{"compound": "Fe2Pt2Ni3", "space_group": "C2/m, #12", "method": "PBEsol+DMFT", "largest paramagnetic-state d-shell local moment at long times [μB]": 2.468, "instantaneous d-shell moment (maximum over sites) [μB]": 2.735}